Simulation summary

GaAs (space group F-43m), Ge on As's site at the As core of the perfect 60° dislocation, Burgers vector 1/2⟨110⟩, line along ⟨110⟩, glide plane (111), core structure: glide set, with a 5/7 ring and a single period, one defect per 16.0 Å of line by r2SCAN → nearest-neighbor distance of Ge in bulk, q = -1 2.40 Å, Lowdin charge of Ge, bulk defect in charge state -1 -0.16 e